DFT results

* β-Si3N4, (O_{i} + Al_{Si}) complex, charge 0, spin 1/2, about C1 symmetry, nucleus: N with 2 Si at 1.73 to 1.74 Å and 1 Al at 1.84 Å, 2.33 Å from the atom with the most spin: PBEsol on HSE06 geometries ¹⁴N isotropic hyperfine coupling constant 12.2 MHz, ¹⁴N dipolar HFCC A_dip (A∥ = A_iso + 2A_dip) 16.2 MHz, ¹⁴N nuclear quadrupole coupling constant -1.32 MHz, local spin population from Voronoi analysis 0.322 electrons
* thermal ALD of Ru on Ru(0001) from Ru(dmpd)2, then O2, then CH3OH, doses: 10 Pa for 2 s then 100 Pa for 10 s then 100 Pa for 10 s, with 5 s purges, dmpd: 2,4-dimethylpentadienyl: a mean-field microkinetic model on RPBE//rev-vdW-DF2 (worse than guessing on published processes) (remark: this model missed its lab check; the model has no sink for the precursor's carbon, so any that stays limits growth; no growth of Ru, with solid RuO2 favoured; that may be false, as this functional puts deposition too far uphill) net GPC (Ru, 100 °C) 0.00 atoms/nm², net GPC (Ru, 200 °C) 0.00 atoms/nm², net GPC (Ru, 300 °C) -0.024 atoms/nm²
* InGaZnO4 (amorphous), Ga atom (bonded to 4 O; 3.11 Å from the defect) at interstitial H (charge +1; as a hydroxyl; nearest metals In at 2.6 Å, Ga at 2.7 Å, Zn at 2.7 Å, Zn at 2.8 Å and Ga at 3.0 Å): r²SCAN (remark: not checked against measurements; a learned potential made the glass; without the cell's charged background, about 0.2 eV higher per unit of positive charge; with the core hole its sign may differ) Ga 1s BE shift (initial state only) vs. mean Ga BE of the defect-free film 0.00 eV, defect-induced initial-state shift in the Ga 1s binding energy of the same atom 0.15 eV
* polar orthorhombic (Pca21) HfO2, clamped to the polar phase's (001) plane at 0% biaxial strain, in its own lowest orientation: r²SCAN+rVV10 effective number of nearest neighbors of Hf 6.8, average bond length l_av of Hf 2.132 angstrom, effective number of nearest neighbors of O 3.4, average bond length l_av of O 2.131 angstrom
* Cu3 cluster on a (101)-oriented α-cristobalite SiO2 substrate with NH2 at an areal density of 4.9 nm⁻², without surface reaction: r²SCAN+rVV10 (remark: this method missed its lab check; may include a change of the surface itself; the surface is metastable, as it has a lower form; the flat form isn't level) energy of the heaped or upright form less the flat-lying form -0.08 eV
* interstitial H in amorphous In-Ga-O with an In/Ga atomic ratio of 1/1, 180-atom cell, configuration 4, Fermi energy at the conduction band edge, ½H2 reference: HSE06 (relaxed in HSE06) (remark: a learned potential made the glass; not checked against measurements) formation energy of the energetically most favourable site, charge +1 -1.14 eV, lowest formation energy over sites at charge -1, considering only hydride configurations at -1 0.53 eV
* wurtzite AlN with 4.17% Zn and 2.08% V on the cation sublattice, no applied stress, one SQS realization with cell contents Al45Zn2VN48: HSE static dielectric constant perpendicular to c at fixed strain 8.22, static dielectric tensor component ε_33 at fixed strain 9.88
* hydroxylated α-Al2O3(0001) surface with 15.3 bridging OH groups per nm², C atom (in C4H12NSi; bonded to 3 H and C; one of 2 alike) of the adsorbed product of the step O-H* + SiH2(NEt2)2 → O-SiH2(NEt2)* + HNEt2, adsorbed at an areal density of 0.73/nm²: r²SCAN ΔSCF on r²SCAN+rVV10 geometries (remark: not checked against measurements; the product may have lower forms) core-level C 1s binding-energy shift (relative to C bonded to 3 H and C in gaseous SiH2(NEt2)2) -0.82 eV, initial-state part of the C 1s shift (relative to C bonded to 3 H and C in gaseous SiH2(NEt2)2) -0.13 eV, final-state (screening) part of the C 1s shift (relative to C bonded to 3 H and C in gaseous SiH2(NEt2)2) -0.69 eV
* gaseous TaEtCl4, name: tetrachloro(ethyl)tantalum: ωB97M-V without VV10//ωB97X-D3(BJ) (remark: not checked against measurements) mean static electronic polarizability ⟨α⟩ 18.8 Å³
* Si-I, (In_{Si} + B_{Si}) complex, M_tot = 1 μ_B at q = -1, M_tot = 0 μ_B at q = -2: HISS (remark: the pair isn't bound at some charges; such values missed their lab check) Franck–Condon energy E_FC in final charge state -1, from the ground-state geometry of initial charge state -2 0.19 eV, mean number of phonons emitted (Huang–Rhys factor) on relaxing in charge state -1 from the charge -2 geometry 8.3, ħω_eff, charge state q = -1, along the -1/-2 configuration coordinate 23 meV, Franck–Condon energy E_FC in final charge state -2, from the ground-state geometry of initial charge state -1 0.23 eV, mean number of phonons emitted (Huang–Rhys factor) on relaxing in charge state -2 from the charge -1 geometry 8.0, ħω_eff, charge state q = -2, along the -1/-2 configuration coordinate 29 meV
* threefold-coordinated N with a dangling bond (bonded to three Ga) near Si3N4/GaN interfaces on polar GaN faces, 1.0 Å from the Si3N4/N-face GaN(000-1) interface (interface 2), on the GaN side: HISS (remark: one site in one model; the same calculation in HSE06 failed its lab check on Si and SiC) 0/-1 trap level above the GaN valence band edge 1.78 eV
* initially bare Cu(111), after adsorbing 1.5 N per nm², 0.66 nm² cell: r²SCAN+rVV10 (remark: from a provisional projection) average N-Cu ICOHP for added N at an fcc hollow site bonded to 3 Cu -3.48 eV, N–Cu bond order ⟨ICOBI⟩ for added N with 3-fold Cu coordination in an fcc hollow 0.46